Simulation summary

DFT-r2SCAN gives MoAu3 (space group P63/mmc) a formation energy from the elements of 0.40 eV atom⁻¹.
r2SCAN+SOC predicts that GaIn2TeSe2 (space group P3m1) (+0.8% uniaxial strain along [11-20]) has a calculated energy band gap of 0.23 eV.
vdW-DF3-opt2 gives InY2 (space group P63/mmc) (+1.2% uniaxial strain along [1-100]) an electronic DOS in a window of about ±0.2 eV centered on the Fermi energy of 1.427 states/eV per atom.
DFT-PBEsol predicts that TiAg2 (space group Cmcm) (on the lattice of TiCu2) has an electronic DOS in a window of about ±0.2 eV centered on the Fermi energy of 0.493 states/eV per atom and a product of resistivity and electron mean free path, averaged over directions of 66.59 10⁻¹⁶ Ω m².
PET-OMAD-S (machine-learned potential) gives Hf2N2S (space group I4/mmm) a B_0 of 132 GPa.
DFT-r2SCAN gives W2NiPt (space group Pmmm) (on the lattice of W2RuPt) a λ_e-ph of 0.951 and an electron MFP at 300 K of 3.680 nm.
DFT-HSE06 predicts that Cu3Rh2 (space group R-3m) has an electronic DOS in a window of about ±0.2 eV centered on the Fermi energy of 0.590 states/eV per atom, a Hill-averaged shear modulus G_H of 81.93 GPa, a VRH Young's modulus of 213.3 GPa, an elastic stiffness constant C11 of 339.9 GPa, an elastic stiffness constant C12 of 116.7 GPa and an elastic stiffness constant C13 of 105.1 GPa.
DFT-PBEsol gives AlNiP (space group F-43m) a formation energy from the elements of -0.58 eV atom⁻¹.
DFT-PBEsol gives Sn2C (space group I-4m2) an average volume per atom of 21.5 Å3/atom.
rev-vdW-DF2 gives AlCd2Ca3 (space group P4/mmm) (on the lattice of Ca3Mg2Al) an electronic DOS in a window of about ±0.2 eV centered on the Fermi energy of 0.606 states/eV per atom.
EAM (force field) predicts that TaPt5 (space group C2/m) (-3% biaxial strain in the (001) plane) has a frequency of the lowest Γ-point optical mode (negative values denote imaginary frequencies) of 72.72 cm^-1.
HISS+SOC gives Ga5CuSc3 (space group P-62m) an electronic DOS in a window of about ±0.2 eV centered on the Fermi energy of 0.344 states/eV per atom.
evGW0@r2SCAN gives AlGa2In3P6 (space group C222) a calculated energy band gap of 2.08 eV.
DFT-PBEsol predicts that infinite-layer SrCuO2 (space group P4/mmm) (+2.25% uniaxial strain along [100], other dimensions held) has a frequency of the lowest Γ-point optical mode (negative values denote imaginary frequencies) of 142.0 cm^-1.
DFT-r2SCAN gives Cd4SeTe3 (space group P3m1) a unit-cell parameter a of 4.562 Å, a lattice constant c of 14.92 Å, a crystal density of 5.627 g/cm^3 and an average nearest-neighbor distance of 2.768 Å.
DFT-r2SCAN gives FeIrSrGe2 (space group I-4m2) an average volume per atom of 18.9 Å3/atom.